Computed values

L12 FeNi3 [Pm-3m, No. 221] by DFT (r2SCAN) -> bulk modulus B_0 210 GPa
NdAl3(BO3)4 [R32] by hybrid DFT (HSE06) (remark: 4f levels left out) -> calculated VBM–CBM gap 7.1 eV